At the optB88-vdW level, CdNiO₂ (P3m1) (remark: doubtful: it includes the strain energy of another functional's geometry) shows a formation energy of -0.91 eV per atom.
According to PBE+D3(BJ), an isolated sheet of PtClBr has a formation energy of 0.08 eV per atom.